| Formula | Symmetry | System | Functional | Remark | Result |
|---|---|---|---|---|---|
| reaction Rh(cod)* → Rh* + cod* on Rh(100) | - | cod: 1,5-cyclooctadiene | rev-vdW-DF2 | this method puts whole depositions too far uphill | reaction energy (each species adsorbed separately) 0.39 eV |
| interstitial O near the interface of HfO2/SiO2 on Si(110) | - | 1.1 Å into the amorphous HfO2 from interface 3, the second interface of SiO2 with HfO2, bonded to 3 Hf + 1 O at charge 0, bonded to 2 Hf at charge -2 | DFT-HSE06 | one site in one model; shallow levels aren't counted; its depth differs with its charge | stable charge across the gap of Si -2 e |
| rutile (TiO2) | - | rhenium at the titanium position (Re_{Ti}), net spin 0 μB at charge +3 and 1 μB at charge +2 | DFT-r2SCAN | depends on the cell's size | mass-weighted displacement ΔQ between the charge states (+3/+2) 2.33 amu^½ Å; largest displacement of an atom between the charge states (+3/+2) 0.10 Å |
| dissociation of adsorbed SiH3Cl into SiH2Cl* and H* on Si-terminated TaSi2(10-12) bearing 7.9 CH3O per nm² | - | 1.53 nm² cell | rev-vdW-DF2 | the layer has a lower arrangement that the search missed; the saddle has no imaginary mode on a rigid slab; the surface itself rearranges; the search may have missed a lower arrangement of the layer; may include a further rebuilding of the surface; the saddle is mainly another motion than the bond's breaking | Si-H distance in the transition state (breaking bond) 2.19 Å; net Bader charge on the adsorbate in the transition state -0.87 e; zero-point correction to the forward barrier -0.02 eV |
| CCHCHCHC* → CCHCHCC* + H* on Al-precovered Al/Co-terminated CoAl(110) (13.2 Al/nm²) | - | 0.91 nm² cell | harmonic transition-state theory on r2SCAN+rVV10//rev-vdW-DF2 | the same calculation in rev-vdW-DF2 missed its lab check on clean surfaces' barriers; the surface itself rearranges; the slab's lower magnetic state isn't used | log10 of the forward rate constant in s⁻¹ (200 °C) -0.1; log10 of the forward rate constant in s⁻¹ (300 °C) 2.3; log10 of the forward rate constant in s⁻¹ (400 °C) 3.9; log10 of the backward rate constant in s⁻¹ (300 °C, per site at unit coverages) 2.7 |
| wurtzite GaN | P63mc | beryllium interstitial (Be_{i}), charge +2, atom: Ga with 4 N at 1.87 to 2.03 Å and 1 Be at 2.26 Å, 2.3 Å from the defect | PBEsol ΔSCF on r2SCAN geometries | such values missed their lab check, which had only other elements | core-level Ga 2p binding-energy shift (relative to the perfect crystal) 1.25 eV |
| the aqueous cleavage of the Si-O bond of Si(OSiH3)(OH)2-OH (a cluster model of SiO2) by H2F3⁻ | - | 3 further explicit waters, etchant at 1 mol/L, associative path | r2SCAN-D4/SMD//B3LYP-D4 | this method missed its lab check; the change with temperature is unreliable | log10 of the Eyring rate per bond in s⁻¹ (80 °C, 1 mol/L of etchant) 4.6 |
| F⁻-mediated splitting of Sc(OH)2(H2O)-OSc(OH)2(H2O) (Sc2O3 model cluster) at its Sc–O bond under aqueous conditions | - | 3 further explicit waters, etchant at 1 mol/L, a path on which the metal first binds the new group | LC-ωPBE-D3(BJ)/SMD//B3LYP-D4 | this method missed its lab check; includes the metal's uptake of water; the metal may hold too few waters; forms with a further bridge, which can be much lower, were left out | Gibbs energy of the reactant complex relative to the separated reactants (25 °C) -40.1 kJ/mol; Gibbs energy of the first transition state relative to the separated reactants (Sc-F forms, 25 °C) -14.6 kJ/mol; Gibbs energy of the second transition state relative to the separated reactants (Sc-O breaks and H transfer, 25 °C) -38.0 kJ/mol; Gibbs energy of the product complex relative to the separated reactants (25 °C) -43.3 kJ/mol |
| β-Si3N4(0001) with 6.0 F and 6.0 NH per nm² | - | reaction Si* + F* + HBr(g) → SiBr* + HF(g) at a top Si atom (originally bonded to 3 N and 1 F), 1.50 nm² cell | HSE06-D3(BJ)//r2SCAN+rVV10 | not checked against measurements | reaction energy of the ligand's uptake 0.50 eV |
| amorphous In-Zn-O with In:Zn = 1:2 | - | O atom (bonded to 2 In and 2 Zn at 1.92 to 2.18 Å), defect-free, quenched sample 6 | DFT-r2SCAN | such values missed their lab check; a learned potential made the glass; the sign means little, as η is near 1 | quadrupole coupling C_Q of ¹⁷O -1.26 MHz; field-gradient asymmetry η 0.95 |
| hydroxylated (101) surface of α-cristobalite SiO2, 4.9 OH nm⁻², all single silanols | - | reaction O-Ga(NMe2)2* + H → O-Ga(NMe2)* + HNMe2 (ligand's removal by a hydrogen atom; following O-H* + Ga(NMe2)3 → O-Ga(NMe2)2* + HNMe2; the grafted Ga is bonded to one O and one OH of the surface), 1.63 nm² cell | transition-state theory on ωB97M-V//r2SCAN+rVV10 with a CCSD(T) cluster correction | not checked against measurements; the saddle may be that of another motion | log10 of the rate of crossing the barrier in s⁻¹ (from the gas at 1 Torr, per free site, 100 °C) 3.5; log10 of the rate of crossing the barrier in s⁻¹ (from the gas at 1 Torr, per free site, 200 °C) 3.9; log10 of the rate of crossing the barrier in s⁻¹ (from the gas at 1 Torr, per free site, 300 °C) 4.2; log10 of the rate of crossing the barrier in s⁻¹ (from the gas at 1 Torr, per free site, 400 °C) 4.3 |
| AlN(10-10), with one NH2 on each top Al and one H on each top N | - | band of the rock of NH2 bonded to Al (6 modes per cell) at the reacting site before the step N-H* + HfCl4 → N-HfCl3* + HCl, 0.9 nm² cell | r2SCAN+rVV10 | - | share of the named motion in the band 67 % |
| amorphous Ga-Zn oxide (Ga:Zn = 1:2) | - | O atom (neighbours Zn at 1.95 Å (which has 4 O), Zn at 2.00 Å (4 O), Ga at 2.04 Å (4 O), Zn at 2.05 Å (4 O); 2.57 Å from the defect) at interstitial H (charge -1; as H on metal; nearest metals Ga at 1.7 Å, Zn at 1.7 Å, Ga at 2.6 Å, Zn at 2.9 Å and Zn at 3.3 Å) | DFT-r2SCAN | not checked against measurements; a learned potential made the glass; usually not the lowest form at this charge; without the cell's charged background, about 0.2 eV higher per unit of positive charge; with the core hole its sign may differ | initial-state O 1s binding-energy shift (relative to its element's mean in the defect-free film) 0.14 eV; initial-state O 1s binding-energy shift (relative to the same atom without the defect) 0.44 eV |
| rocksalt MgO with 2 Ge_Mg and 2 V_Mg per 16 f.u. | - | lowest arrangement found, stress-free, space group P4mm | r2SCAN+rVV10 | not checked against measurements | mean bond length of Mg 2.086 Å; shortest bond of Mg 1.975 Å; effective coordination number of Mg 5.8; largest displacement of Mg from its ideal site 0.13 Å; mean bond length of Ge 1.897 Å; shortest bond of Ge 1.861 Å |
| SiC | P63mc | As on Si's site at the threading edge (a-type) dislocation, 4H polytype, Burgers vector 1/3⟨11-20⟩, line along [0001], glide plane (1-100), lowest core structure found, one defect per 10.1 Å of line | DFT-r2SCAN | - | distance from As to its nearest atom (in the bulk, charge +1) 1.92 Å; Löwdin charge of As (in the bulk, charge +1) 1.20 e |
| amorphous In-Zn-O with In:Zn = 2:1 | - | O atom (of a hydroxyl; neighbours Zn at 1.96 Å (which has 4 O), In at 2.30 Å (6 O), In at 2.30 Å (5 O); H at 0.975 Å; 0.98 Å from the defect) at interstitial H (charge +1; as a hydroxyl; nearest metals In at 2.6 Å, Zn at 2.6 Å, In at 2.7 Å, In at 2.7 Å and In at 3.0 Å) | r2SCAN ΔSCF | a learned potential made the glass; includes a lasting rearrangement of the glass; without the cell's charged background, about 0.2 eV higher per unit of positive charge | core-level O 1s binding-energy shift (relative to its element's mean in the defect-free film) 1.89 eV |
| Pt atom occupying an Zr site in amorphous Cu50Zr50 | - | mean over sites | DFT-r2SCAN | not checked against measurements; a learned potential made the glass; only 1 site gave a value | substitution energy (against bulk Pt and bulk Zr) -1.20 eV |
| Si2H6* → SiH3SiH2* + H* on Mo(321) precovered with 6.3 I/nm² | - | 1.11 nm² cell | optB88-vdW//rev-vdW-DF2 | the same calculation in rev-vdW-DF2 missed its lab check on clean surfaces' barriers; the layer rearranges into a higher form than its reference, and a lower one may exist; an adsorbate has partly split; an adsorbed state may be short-lived; it may split as it lands; the saddle is mainly another motion than the bond's breaking | activation barrier from the adsorbed reactant 0.20 eV |
| amorphous In-Ga-O with In:Ga = 1:1 | - | O atom (bonded to 1 In and 2 Ga; 2.30 Å from the defect) at an O vacancy holding one H (charge -1; as H on metal; the missing O was bonded to 2 In and 2 Ga; nearest metals Ga at 1.9 Å, In at 2.1 Å, In at 2.2 Å, Ga at 2.3 Å and Ga at 3.6 Å) | LAK on r2SCAN geometries | such values missed their lab check; a learned potential made the glass; metals trap two of the electrons, and in HSE06 such forms are almost never as stable as charge +1 | quadrupole coupling C_Q of ¹⁷O 4.80 MHz |
| a-InGaZnO (In:Ga:Zn = 10:1:1) | - | H atom (neighbours In at 1.87 Å (which has 4 O), In at 1.87 Å (5 O); nearest O at 2.61 and 2.71 Å) at an O vacancy holding two H (charge 0; as two H on metals; the missing O was bonded to 2 In and 1 Ga; nearest metals In at 1.8 Å, In at 2.1 Å, Ga at 2.9 Å, In at 3.2 Å and In at 3.5 Å) | LAK on r2SCAN geometries | such values missed their lab check, which had only other elements; a learned potential made the glass | quadrupole coupling C_Q of ²H 0.075 MHz; field-gradient asymmetry η 0.08 |
| zinc-blende Si0.5Ge0.5 | F-43m | cadmium at the silicon position (Cd_{Si}), an ordered alloy, charge 0, spin 1, about C3v symmetry, nucleus: Si with 4 Ge at 2.37 to 2.41 Å, 4.79 Å from the atom with the most spin, mean of 3 alike | DFT-HSE06 | the ground state is unsure; probably depends on the cell's size; the isotropic part lacks core polarization | principal ²⁹Si hyperfine value (smallest in size) -0.57 MHz; principal ²⁹Si hyperfine value (middle in size) -0.79 MHz; principal ²⁹Si hyperfine value (largest in size) -3.75 MHz |
| ZB GaAs | - | gold at the gallium position (Au_{Ga}), net spin 1 μB at charge -1 and 0 μB at charge -2 | HISS | such values missed their lab check | relaxation energy (charge -1, from the geometry of charge -2) 0.13 eV; Huang Rhys factor (charge -1, from the geometry of charge -2) 9.5; effective phonon energy (charge -1, along the -1/-2 configuration coordinate) 13 meV; relaxation energy (charge -2, from the geometry of charge -1) 0.14 eV; Huang Rhys factor (charge -2, from the geometry of charge -1) 9.6; effective phonon energy (charge -2, along the -1/-2 configuration coordinate) 13 meV |
| adsorbate-free In0.5Ga0.5As(110) | - | etch step *InCl2 + Cl2(g) → *InCl2-Cl + Cl (on 1 As and 1 In), where Cl is shared with In (Cl2 splitting its Cl-Cl bond; once the site has reacted with 2 Cl2), 1.46 nm² cell | RPBE//r2SCAN+rVV10 | not checked against measurements; a barrierless path may exist; a lower path may exist; a surface atom is also pulled from its site; the alloy is an ordered stand-in; the reacting atom has left the lattice; the saddle may be that of another motion | reverse barrier 1.72 eV |
| WF6 adsorbed on bare zinc-blende ZnS(110) | - | coverage 0.82 per nm², intact | r2SCAN+rVV10 | - | net Bader charge on the adsorbate -0.31 e; vacuum level shift on adsorption 0.29 eV |
| amorphous Ga-Zn-O with Ga:Zn = 1:1 | - | O atom (bonded to 4 Zn; 2.88 Å from the defect) at an O vacancy holding one H (charge -1; as H on metal; the missing O was bonded to 2 Ga and 2 Zn; nearest metals Ga at 1.1 Å, Ga at 1.7 Å, Zn at 2.3 Å, Zn at 2.4 Å and Zn at 3.5 Å) | HSE06 on r2SCAN geometries | such values missed their lab check; a learned potential made the glass; metals trap two of the electrons; the sign means little, as η is near 1 | quadrupole coupling C_Q of ¹⁷O 2.85 MHz |
| the gas-phase protolysis Ir(acac)(cod) + HCOOH → Ir(HCOO)(cod) + Hacac | - | Hacac: acetylacetone (enol), acac: acetylacetonate, cod: 1,5-cyclooctadiene | ωB97X-D3(BJ) | - | Ir-O distance (reacting bond in the first reactant) 2.06 Å; Ir-O Mayer bond order (reacting bond in the first reactant) 0.87; Hirshfeld charge on the Ir in the first reactant 0.20 e; H-O distance (reacting bond in the second reactant) 0.97 Å; H-O Mayer bond order (reacting bond in the second reactant) 0.95 |
| amorphous In-Ga-O with In:Ga = 1:5 | - | O atom (bonded to 1 In and 2 Ga at 1.85 to 2.09 Å), defect-free, quenched sample 6 | DFT-r2SCAN | such values missed their lab check; a learned potential made the glass | quadrupole coupling C_Q of ¹⁷O 5.92 MHz; field-gradient asymmetry η 0.41 |
| antipolar orthorhombic (Pbca) ZrO2 with Lu on 6.25% of the cation sites and compensating vacancies on 1.56% of the O sites | - | clamped to the polar phase's (111) plane at +2% biaxial strain, in its own lowest orientation, one quasi-random Zr30Lu2O63 cell | r2SCAN+rVV10 | - | mean Bader charge of Lu 2.21 e; mean Bader charge of Zr 2.69 e; mean Bader charge of O -1.35 e |
| H_i near the a-La2O3/a-SiO2 interface | - | 1.6 Å into the amorphous La2O3 from interface 1, bonded to 1 La + 1 O at charge +1, bonded to 3 La at charge -1 | TASK | one site in one model; a metastable level in HSE06; the H stays a proton, with its electrons on the stack's own atoms; its depth differs with its charge; the same calculation in HSE06 missed its lab check | transition level above valence band of amorphous La2O3 (+1/0) 4.56 eV |
| substrate-free cubic CeO2 film (Fm-3m fluorite phase, (111) orientation, 6 cation layers) | - | 1×2 cell, bare, doped with 2 Gd for Ce and 1 O vacancy per 102 Å² cell, dopants in the middle layers | r2SCAN+rVV10 | not checked against measurements | solution energy (taking up bixbyite Gd2O3 and giving off fluorite CeO2) 0.300 eV per Gd; magnitude of the change on doping in the vacuum-level step 0.12 eV |
| Cr at the coincidence interface of Ru(0001) with Si-terminated 3C-SiC(111) | - | one solute atom per 0.76 nm², matched at 4:3 surface cells, rotated by 30°, SiC strained by 1.4% and 1.4% | RPBE | the same calculation in r2SCAN missed its lab check; an idealized interface, with no sites tried inside the SiC | Rice-Wang change in the work of separation per solute atom (negative if embrittling) (solute on the Ru fracture surface) -0.21 eV |
| cubic CdTe | F-43m | In_Cd at the Cd core of the 30° Shockley partial dislocation, Burgers vector 1/6⟨112⟩, line along ⟨110⟩, glide plane (111), core structure: glide set, unreconstructed, one defect per 18.5 Å of line | DFT-r2SCAN | this method missed its lab check in Si; includes the potential of a charged line, which depends on the cell | binding energy to the dislocation (positive if they attract, Fermi level 0.36 eV above the valence band) -0.17 eV; binding energy to the dislocation (positive if they attract, Fermi level 1.12 eV above the valence band) 1.03 eV |